Simulation summary

Within r²SCAN on HSE06 geometries, the complex formed by a N interstitial and Hf substituting for Al in w-AlN (charge +1, spin 1/2, about C1 symmetry, nucleus: Al with 4 N at 1.86 to 1.93 Å, 2.35 Å from the atom with the most spin) (remark: the isotropic part lacks core polarization) is found to have an isotropic ²⁷Al hyperfine coupling a of 24.8 MHz and an axial ²⁷Al hyperfine coupling b (A∥ = a + 2b) of 4.35 MHz.